DFT results

At the r2SCAN+rVV10 level, glassy Al₂₁.₉Y₈.₂Ta₇.₁O₆₂.₈ (remark: a learned potential made the glass) shows a density of 4.890 g/cm³, a Young's modulus of 124.765 GPa, a mean coordination of the cations of 5.266, a mean bond length of 1.987 Å and a formation energy of -3.323 eV/atom. According to r2SCAN+rVV10, glassy Si₃₂.₇Y₉.₂O₁₅.₇N₄₂.₄ (remark: a learned potential made the glass) has a density of 3.57 g/cm³.